Calculated properties

LaCoPtAl₅ in Imm2, no. 44
functional: r2SCAN
calculated bandgap: 0.00 eV